{"formula": "InS", "case": "sheet", "xc": "PBE0@PBE", "IP [eV]": 6.54}
{"formula": "W2S3Se", "case": "2D form", "xc": "DFT-LDA", "remark": "doubtful", "IP [eV]": 5.48}
{"formula": "AlBP2", "case": "2D form", "xc": "PBEsol+SOC", "IP [eV]": 5.31}
{"formula": "WSSe", "case": "2D form", "xc": "WC", "remark": "doubtful", "IP [eV]": 5.24}
{"formula": "YSb3Te6", "case": "2D form, in the BiSb3Te6 lattice", "xc": "GGA-PBEsol", "remark": "doubtful", "IP [eV]": 5.37}
{"formula": "SnSb2Te4", "case": "2D form", "xc": "r²SCAN", "IP [eV]": 5.03}
{"formula": "GeSb2SeTe3", "case": "2D form, -1.2% in-plane biaxial strain", "xc": "GGA-PBEsol", "remark": "doubtful", "IP [eV]": 4.86}
{"formula": "TiSn2S6", "case": "2D form", "xc": "GGA-PBEsol", "IP [eV]": 6.35}
{"formula": "Bi2SeTe2", "case": "2D form", "xc": "HSE", "IP [eV]": 5.78}
{"formula": "MgCdCl4", "case": "2D form", "xc": "HSE06@PBE", "IP [eV]": 8.92}
{"formula": "CrSBr", "case": "sheet, +2.4% uniaxial strain in its plane, at right angles to a shortest lattice vector, other dimensions held", "xc": "HSE", "IP [eV]": 7.13}
{"formula": "InTe (indium(II) telluride)", "case": "2D form", "xc": "AM05", "IP [eV]": 5.30}
{"formula": "NbSeI2", "case": "2D form", "xc": "AM05", "IP [eV]": 4.96}
{"formula": "Cr2IBr5", "case": "2D form, -1% in-plane biaxial strain", "xc": "GGA-PBE", "remark": "doubtful", "IP [eV]": 5.89}
{"formula": "GaSe (gallium monoselenide)", "case": "2D form, +1% in-plane biaxial strain", "xc": "revPBE", "IP [eV]": 5.66}
{"formula": "SnCdSSe", "case": "2D form", "xc": "SCAN", "remark": "doubtful", "IP [eV]": 4.26}
{"formula": "CrFeBr6", "case": "2D form, +0.8% in-plane biaxial strain", "xc": "revPBE", "remark": "not the ground state", "IP [eV]": 6.29}
{"formula": "HfPtS2Se2", "case": "2D form", "xc": "GGA-PBEsol", "IP [eV]": 5.48}
{"formula": "GeSSe", "case": "2D form", "xc": "HSE", "remark": "doubtful", "IP [eV]": 6.01}
{"formula": "LaYGeI2", "case": "2D form, -0.75% in-plane biaxial strain", "xc": "GGA-PBE", "remark": "doubtful", "IP [eV]": 4.81}
{"formula": "Sn3Se5S", "case": "2D form", "xc": "HSE06@PBE", "remark": "doubtful", "IP [eV]": 6.47}
{"formula": "PbO", "case": "sheet, +0.5% biaxial strain in its plane", "xc": "GGA-PBE", "IP [eV]": 4.56}
{"formula": "Zr3S5Se", "case": "2D form", "xc": "GGA-PBE", "IP [eV]": 6.19}
{"formula": "HfS3", "case": "sheet", "xc": "HSEsol", "IP [eV]": 6.52}